Calculated properties

When Cs2MnBr6 (Fm-3m) is calculated with DFT-HSE06, the volume is 36.2 Å³/atom.

We ran DFT-HSE06 on Ge3Pd2Si3Sr2 (C2) (remark: doubtful: it includes the strain energy of another functional's geometry) and found that its formation enthalpy is -0.56 eV atom⁻¹.

We ran DFT-PBEsol on CuNi5V2 (Cmmm) (remark: doubtful: it relaxed to a cell whose proportions differ from the given one's by over 8%) and found that its electronic DOS in a window of about ±0.4 eV centered on the Fermi energy is 0.807 states/eV per atom and its energy relative to the composition-weighted average of VNi3 and VCu3 in their I4/mmm forms is -5.321 meV per atom.

We ran SevenNet-0 (machine-learned potential) on P4PdSr3 (Immm) and found that its formation enthalpy is -0.97 eV atom⁻¹.